First-principles data

Experimentally, CuSeO4 (phase not stated) has a formation enthalpy of -114.36 kcal/mol (298 K). CuSeO4 in P-1 was studied in r²SCAN, where its E_form equals -0.67 eV atom⁻¹.
Within r²SCAN, SrRh6SiAs3 in P-6m2 is found to have an E_form of -0.79 eV atom⁻¹.